DFT results

We ran PET-OMAD-S (machine-learned potential) on orthorhombic ordered Nb<sub>0.5</sub>Ta<sub>0.5</sub>HfSi<sub>2</sub> (#47) and found that its bulk modulus is 154 GPa.
When tetragonal B<sub>2</sub>O<sub>7</sub>Pb<sub>2</sub>Si (#113) is calculated with SevenNet-0 (machine-learned potential), the bulk modulus is 131 GPa.
When monoclinic In<sub>5</sub>N<sub>2</sub>Sb<sub>3</sub> (#8) is calculated with PET-MAD-S 1.6 (machine-learned potential), the bulk modulus is 63 GPa.
We ran MACE-MPA-0 (machine-learned potential) on Mg3Pt2In2 (R-3m) (on the lattice of Mg3Ni2In2) and found that its bulk modulus is 107 GPa.